Calculated properties

Task: estimate the PET-MAD-S 1.6 (machine-learned potential) result for wurtzite InSb.
Answer: formation energy per atom -0.23 eV/atom
In the lab, InSb (cubic, F-43m) shows a formation enthalpy of -30.5 kJ/mol (298 K).

Q: What does r²SCAN give for millerite (NiS) in R3m?
A: The formation energy per atom is -0.47 eV/atom.
In the lab, it shows a formation enthalpy of -82 kJ/mol (millerite, 298.15 K).

Q: What does GGA-PBEsol give for Mg2SSe in R3m?
A: The computed Eg is 2.60 eV.

Q: What does GGA-PBEsol give for Co₂Rh₂Ru₂TaTi in Pmmm ((2,2) superlattice)?
A: The DOS within ~0.4 eV of EF is 1.032 states/eV per atom.

Q: What does PBE+D3(BJ) give for a sheet of InGaSeTe (two layers, parallel, Se over Ga)?
A: The unit-cell edge length a is 4.049 Å, the average nearest-neighbour interatomic distance is 2.643 Å, the thickness between the outermost atoms is 13.50 Å and the center-to-center interlayer distance is 8.307 Å.

Q: What does GGA-PBE give for Pt in Fm-3m?
A: The density is 20.74 g/cm3, the average nearest-neighbour interatomic distance is 2.806 Å, the unit-cell edge length a is 3.968 Å and the average distance from Pt to its 12 nearest neighbors is 2.806 Å.
In experiments on it, the density is 21.45 g/cm³ (native platinum) and a = 3.924 Å (fcc, 298 K).

Task: estimate the GGA-PBEsol result for WMoP2SbAs in Cm (1 + 1 superlattice).
Answer: DOS within ~0.4 eV of EF 0.412 states/eV per atom

Task: estimate the PBE+D3(BJ) result for S₂Se₂SnTa in Pm ((1,1) superlattice).
Answer: formation energy per atom -0.66 eV/atom